Calculated properties

We ran r²SCAN+U shifted to the HSE06 gap on FeLiCs3O4 [Cc, monoclinic] and found that its calculated optical absorption onset relative to Eg is 0.01 eV, its absorption threshold for vertical transitions at α = 10 μm⁻¹ is 2.76 eV, its direct optical absorption coefficient α at λ = 589 nm is 0.00 per μm and its ideal solar cell efficiency η (thickness L = 0.5 μm, direct absorption) is 8.6 %. We ran r²SCAN+U+rVV10 shifted to the HSE06 gap on CrCdCs2Cl6 [I4/mmm, tetragonal] and found that its calculated optical absorption onset relative to Eg is 0.36 eV, its absorption threshold for vertical transitions at α = 10 μm⁻¹ is 2.90 eV, its direct optical absorption coefficient α at λ = 589 nm is 0.00 per μm and its ideal solar cell efficiency η (thickness L = 0.5 μm, direct absorption) is 9.9 %. When FeSn2B2O6 [C2/m, monoclinic] is calculated with r²SCAN+U+rVV10 shifted to the HSE06 gap, the calculated optical absorption onset relative to Eg is 0.44 eV, the absorption threshold for vertical transitions at α = 10 μm⁻¹ is 3.29 eV, the direct optical absorption coefficient α at λ = 589 nm is 0.38 per μm and the ideal solar cell efficiency η (thickness L = 0.5 μm, direct absorption) is 14.3 %. We ran r²SCAN+rVV10 shifted to the HSE06 gap on PuCdKTe3 [Cmcm, orthorhombic] and found that its calculated optical absorption onset relative to Eg is 0.47 eV, its absorption threshold for vertical transitions at α = 10 μm⁻¹ is 2.37 eV, its direct optical absorption coefficient α at λ = 589 nm is 0.63 per μm and its ideal solar cell efficiency η (thickness L = 0.5 μm, direct absorption) is 15.2 %. We ran r²SCAN+U shifted to the HSE06 gap on TiFeMgO4 [P41, tetragonal] and found that its calculated optical absorption onset relative to Eg is 0.12 eV, its absorption threshold for vertical transitions at α = 10 μm⁻¹ is 3.71 eV, its direct optical absorption coefficient α at λ = 589 nm is 0.00 per μm and its ideal solar cell efficiency η (thickness L = 0.5 μm, direct absorption) is 12.3 %. When C20H14F2N2 [P21/c, monoclinic] is calculated with r²SCAN+rVV10 shifted to the HSE06 gap, the calculated optical absorption onset relative to Eg is 0.04 eV, the absorption threshold for vertical transitions at α = 10 μm⁻¹ is 2.53 eV, the direct optical absorption coefficient α at λ = 589 nm is 0.00 per μm and the ideal solar cell efficiency η (thickness L = 0.5 μm, direct absorption) is 12.2 %. We ran r²SCAN+rVV10 shifted to the HSE06 gap on Rb2HgZn2Se4 [C2/m] and found that its calculated optical absorption onset relative to Eg is 0.89 eV, its absorption threshold for vertical transitions at α = 10 μm⁻¹ is 3.25 eV, its direct optical absorption coefficient α at λ = 589 nm is 0.27 per μm and its ideal solar cell efficiency η (thickness L = 0.5 μm, direct absorption) is 11.0 %. We ran r²SCAN+U shifted to the HSE06 gap on Mn3O4 [C2/m] and found that its calculated optical absorption onset relative to Eg is 0.31 eV, its absorption threshold for vertical transitions at α = 10 μm⁻¹ is 2.72 eV, its direct optical absorption coefficient α at λ = 589 nm is 0.00 per μm and its ideal solar cell efficiency η (thickness L = 0.5 μm, direct absorption) is 10.0 %. We ran r²SCAN+U shifted to the HSE06 gap on InScMn2O6 [R3, rhombohedral] and found that its calculated optical absorption onset relative to Eg is 0.19 eV, its absorption threshold for vertical transitions at α = 10 μm⁻¹ is 1.82 eV, its direct optical absorption coefficient α at λ = 589 nm is 52 per μm and its ideal solar cell efficiency η (thickness L = 0.5 μm, direct absorption) is 24.6 %. When AlGaAg2Se4 [I-4, tetragonal] is calculated with r²SCAN+rVV10 shifted to the HSE06 gap, the calculated optical absorption onset relative to Eg is 0.15 eV, the absorption threshold for vertical transitions at α = 10 μm⁻¹ is 3.17 eV, the direct optical absorption coefficient α at λ = 589 nm is 1.2 per μm and the ideal solar cell efficiency η (thickness L = 0.5 μm, direct absorption) is 20.9 %. When Cd4GeSe6 [Cc, monoclinic] is calculated with r²SCAN+rVV10 shifted to the HSE06 gap, the calculated optical absorption onset relative to Eg is 0.19 eV, the absorption threshold for vertical transitions at α = 10 μm⁻¹ is 3.11 eV, the direct optical absorption coefficient α at λ = 589 nm is 2.5 per μm and the ideal solar cell efficiency η (thickness L = 0.5 μm, direct absorption) is 23.3 %. We ran r²SCAN+rVV10 shifted to the HSE06 gap on cesium tetrabromocuprate(II) [P4/mmm, tetragonal] and found that its calculated optical absorption onset relative to Eg is 0.03 eV, its absorption threshold for vertical transitions at α = 10 μm⁻¹ is 2.32 eV, its direct optical absorption coefficient α at λ = 589 nm is 0.00 per μm and its ideal solar cell efficiency η (thickness L = 0.5 μm, direct absorption) is 9.2 %.